First-principles data

clean Ir(111), band of the rock of CH2 bonded to C and Zn (mixed with the rock of CH3 bonded to C; one mode per cell) at the reacting site after the step ZnEt2 → ZnEt* + Et*, computational cell 1.0 nm² in area; r²SCAN+rVV10 (remark: noisy force constants; the product may have lower forms); participation of the named motion in the band: 73 %
dimerized Ge(100)-(2×1) slab with one Ge–SH and one Ge–H bond per dimer (all Ge–SH on the same side of the row), band of the skeletal bend at Mo bonded to Cl, two O and S (one mode per cell) at the reacting site after the step S-H* + MoO2Cl2 → S-MoO2Cl* + HCl, computational cell 1.3 nm² in area; r²SCAN+rVV10 (remark: the product may have lower forms); participation of the named motion in the band: 79 %
hydroxyl-terminated α-Al₂O₃(0001) (15.3 μ-OH/nm²), band of the Al-O stretch of OH bonded to two Al (mixed with the bend of OH bonded to two Al; 2 modes per cell) at the reacting site before the step O-H* + O-Hf(OH)3* → (O)2Hf(OH)2* + H2O (earlier: HfCl4 binds at O-H and loses Cl as HCl, then H2O replaces the grafted group's Cl with OH, releasing HCl (three times)), computational cell 1.4 nm² in area; r²SCAN+rVV10 (remark: less sure, as it couples to atoms that were held); participation of the named motion in the band: 68 %
(101)-oriented alpha-cristobalite SiO₂ with 4.9 Q3 Si-OH surface sites per nm², band of the bend of OH bonded to Si (mixed with the Si-O stretch of OH bonded to Si; motion of the slab's own bonds; the lower in wavenumber of 2 such; one mode per cell) at the reacting site before the step Hf-O-H* + ZnEt2 → Hf-O-ZnEt* + C2H6 (earlier: HfCl4 binds at O-H and loses Cl as HCl, then H2O replaces the grafted group's Cl with OH, releasing HCl (three times)), computational cell 1.6 nm² in area; r²SCAN+rVV10; participation of the named motion in the band: 44 %
(OH + H)/AlN(101̄0) at full coverage (one OH atop each surface Al, one H atop each surface N), band of the bend of NH bonded to three Al (mixed with the bend of OH bonded to Al and Mo; the 2nd highest in wavenumber of 3 such; 2 modes per cell) at the reacting site after the step O-H* + MoO2Cl2 → O-MoO2Cl* + HCl, computational cell 0.9 nm² in area; r²SCAN+rVV10 (remark: the product may have lower forms); participation of the named motion in the band: 60 %
bare Rh(111), band of the rock of CH3 bonded to N (the highest in wavenumber of 3 such; one mode per cell) at the reacting site after the step SiMe3(NMe2) → SiMe3* + NMe2*, 1.0 nm² cell; r²SCAN+rVV10 (remark: the product may have lower forms); participation of the named motion in the band: 75 %
clean TiO₂(110) (rutile), band of the symmetric Mo-O stretch of O bonded to Mo and two Ti (mixed with the Mo-O stretch of O bonded to Mo and Ti; one mode per cell) at the reacting site after the step MoO2Cl2 → MoO2Cl* + Cl*, computational cell 1.1 nm² in area; r²SCAN+rVV10 (remark: the product may have lower forms; less sure, as it couples to atoms that were held); participation of the named motion in the band: 46 %
hydroxylated monoclinic ZrO₂(1̄11) (bridging OH density 4.5 nm⁻²), band of the Si-O stretch of O bonded to Si and two Zr (mixed with the skeletal bend at Si bonded to three C and O; one mode per cell) at the reacting site after the step O-H* + SiMe3(NMe2) → O-SiMe3* + HNMe2, computational cell 1.3 nm² in area; r²SCAN+rVV10 (remark: the product may have lower forms); participation of the named motion in the band: 65 %
amorphous InGaZnO₄ surface model (OH coverage = 6.9 nm⁻²), band of the rock of SiH2 bonded to two O (mixed with the bend of OH bonded to Ga and Si; one mode per cell) at the reacting site after the step O-SiH2(NHtBu)* + H2O → O-SiH2(OH)* + tBuNH2 (earlier: SiH2(NHtBu)2 binds at O-H and loses NHtBu as tBuNH2), computational cell 1.2 nm² in area; r²SCAN+rVV10 (remark: one small patch, and a learned potential made the glass; the product may have lower forms); participation of the named motion in the band: 41 %
hydroxylated hexagonal La2O3(0001), with 10.0 OH per nm², band of the bend of OH bonded to three La (mixed with the bend of OH bonded to two La; the 2nd highest in wavenumber of 3 such; 2 modes per cell) at the reacting site before the step O-H* + MoO2Cl2 → O-MoO2Cl* + HCl, 1.2 nm² cell; r²SCAN+rVV10 (remark: one of several forms of this termination); participation of the named motion in the band: 66 %
β-Si3N4(10-10) with 4.5 NH2 and 4.5 NH per nm², band of the twist of NH2 bonded to Hf and Si (mixed with the wag of NH2 bonded to Hf and Si; one mode per cell) at the reacting site after the step N-H* + HfCl4 → N-HfCl3* + HCl, 1.3 nm² cell; r²SCAN+rVV10 (remark: the product may have lower forms); participation of the named motion in the band: 47 %